Computed values

DFT-r2SCAN predicts that an O atom (bonded to 4 In; to 2 In and 1 Ga without the defect; 2.11 Å from the defect) at an O vacancy holding one H (charge -1; as H on metal; the missing O was bonded to 2 In and 1 Ga; nearest metals In at 1.6 Å, In at 2.0 Å, In at 2.9 Å, In at 3.5 Å and Ga at 3.5 Å) in amorphous InGaZnO<sub>4</sub> with a low mass density of 5.24 g cm⁻³ (remark: not checked against measurements; a learned potential made the glass; metals trap two of the electrons, and in HSE06 such forms are almost never as stable as charge +1; without the cell's charged background, about 0.2 eV higher per unit of positive charge; with the core hole its sign may differ) has an initial-state ΔBE(O 1s) vs. the O mean in the defect-free film of -0.08 eV and an initial-state chemical shift of the O 1s XPS binding energy from the same atom's defect-free value of -0.15 eV. DFT-r2SCAN predicts that an O atom (bonded to 1 Ga and 2 Zn; 2.52 Å from the defect) at interstitial H (charge -1; as H on metal; nearest metals Zn at 1.7 Å, Ga at 1.7 Å, Zn at 2.9 Å, Zn at 3.0 Å and In at 3.3 Å) in amorphous multicomponent oxide with In, Ga and Zn cations in a mole ratio of 1:1:2 (remark: not checked against measurements; a learned potential made the glass; usually not the lowest form at this charge; includes a lasting rearrangement of the glass; without the cell's charged background, about 0.2 eV higher per unit of positive charge; with the core hole its sign may differ) has an initial-state ΔBE(O 1s) vs. the O mean in the defect-free film of -0.36 eV and an initial-state chemical shift of the O 1s XPS binding energy from the same atom's defect-free value of -0.12 eV. DFT-r2SCAN gives an O atom (neighbours Ga at 1.85 Å (which has 4 O), Zn at 1.99 Å (4 O), In at 2.07 Å (4 O); 2.1 Å from the defect) at an O vacancy (charge +2; the missing O was bonded to 2 In and 1 Zn; nearest metals In at 2.5 Å, In at 2.5 Å, Zn at 2.6 Å, Ga at 2.7 Å and Ga at 3.4 Å) in amorphous multicomponent oxide with In, Ga and Zn cations in a mole ratio of 2:1:1 (remark: not checked against measurements; a learned potential made the glass; without the cell's charged background, about 0.2 eV higher per unit of positive charge; with the core hole its sign may differ) an initial-state ΔBE(O 1s) vs. the O mean in the defect-free film of 0.67 eV and an initial-state chemical shift of the O 1s XPS binding energy from the same atom's defect-free value of 0.84 eV. DFT-r2SCAN gives an O atom (bonded to 1 Ga and 3 Zn; to 1 Ga and 2 Zn without the defect; 3.49 Å from the defect) at interstitial H (charge +1; as a hydroxyl; nearest metals Zn at 2.4 Å, Ga at 2.4 Å, Ga at 2.5 Å, Ga at 2.5 Å and Zn at 2.6 Å) in amorphous multicomponent oxide with In, Ga and Zn cations in a mole ratio of 1:3:6 (remark: not checked against measurements; a learned potential made the glass; includes a lasting rearrangement of the glass; without the cell's charged background, about 0.2 eV higher per unit of positive charge; with the core hole its sign may differ) an initial-state ΔBE(O 1s) vs. the O mean in the defect-free film of -0.65 eV and an initial-state chemical shift of the O 1s XPS binding energy from the same atom's defect-free value of -0.29 eV. DFT-r2SCAN predicts that an O atom (bonded to 2 In and 1 Ga; 3.73 Å from the defect) at interstitial H (charge -1; as a hydroxyl; nearest metals Ga at 2.4 Å, In at 2.6 Å, In at 2.7 Å, In at 2.8 Å and In at 3.2 Å) in amorphous multicomponent oxide with In, Ga and Zn cations in a mole ratio of 4:1:1 (remark: not checked against measurements; a learned potential made the glass; metals trap two of the electrons, and in HSE06 such forms are almost never as stable as charge +1; includes a lasting rearrangement of the glass; without the cell's charged background, about 0.2 eV higher per unit of positive charge; with the core hole its sign may differ) has an initial-state ΔBE(O 1s) vs. the O mean in the defect-free film of -0.14 eV and an initial-state chemical shift of the O 1s XPS binding energy from the same atom's defect-free value of 0.10 eV. DFT-r2SCAN gives an O atom (bonded to 2 Ga and 1 Zn; 3.81 Å from the defect) at interstitial H (charge -1; as a hydroxyl; nearest metals Ga at 2.2 Å, Zn at 2.2 Å, Ga at 2.5 Å, Zn at 2.6 Å and In at 3.1 Å) in amorphous In-Ga-Zn oxide (In:Ga:Zn = 4:2:3) (remark: not checked against measurements; a learned potential made the glass; metals trap two of the electrons, and in HSE06 such forms are almost never as stable as charge +1; includes a lasting rearrangement of the glass; without the cell's charged background, about 0.2 eV higher per unit of positive charge; with the core hole its sign may differ) an initial-state ΔBE(O 1s) vs. the O mean in the defect-free film of -0.25 eV and an initial-state chemical shift of the O 1s XPS binding energy from the same atom's defect-free value of -0.66 eV.